Simulation summary

Task: estimate the HSE06 ΔSCF on r2SCAN geometries result for a defect pair of a substitutional Sc impurity at the Hf site and a substitutional Ta impurity at the Hf site in m-HfO2 (charge 0, atom: Sc with 7 O at 2.05 to 2.30 Å, part of the defect) (remark: such values missed their lab check, which had only other elements).
Answer: core-level Sc 2p binding-energy shift (relative to Sc on Hf's site at charge -1) 0.33 eV

Q: What does PBEsol ΔSCF on r2SCAN geometries give for a defect pair of a substitutional Hf impurity at the Al site and a substitutional Sc impurity at the Al site in AlN (charge +1, atom: Sc with 5 N at 2.02 to 2.81 Å, part of the defect) (remark: such values missed their lab check, which had only other elements)?
A: The core-level Sc 2p binding-energy shift (relative to Sc on Al's site at charge 0) is 0.49 eV.

Q: What does HSE06 ΔSCF on r2SCAN geometries give for a defect pair of a substitutional Sc impurity at the Hf site and a substitutional Y impurity at the Zr site in HfZrO4 (Pc, No. 7) (polar orthorhombic phase, Hf and Zr in alternate (001) planes, charge 0, atom: Sc with 7 O at 2.08 to 2.26 Å, part of the defect) (remark: such values missed their lab check, which had only other elements)?
A: The core-level Sc 2p binding-energy shift (relative to Sc on Hf's site at charge -1) is 0.05 eV.